We ran HSE06-D3(BJ)//r2SCAN+rVV10 on the etch step (*O)3Si(OH) + HF(g) + NH3(g) → (*O)3SiF + H2O(g) + NH3(g) (HF replacing OH, with NH3 as the proton's relay) on α-quartz SiO2(10-10) with 7.6 vicinal silanols per nm² (1.31 nm² cell) and found that its calculated gap between the highest occupied and lowest unoccupied levels of the thin slab before reaction, including surface states is 7.55 eV, its slab valence band maximum (VBM) including surface states, relative to vacuum, before reaction is -9.41 eV, its slab conduction band minimum (CBM) including surface states, relative to vacuum, before reaction is -1.87 eV, its calculated thin-slab E$_{gap}$ incl. surface states after reaction and desorption of any volatile product is 7.42 eV, its highest occupied energy level of the slab relative to vacuum after the reaction step and removal of any gaseous product is -9.29 eV and its lowest unoccupied energy level of the slab relative to vacuum after the reaction step and removal of any gaseous product is -1.87 eV.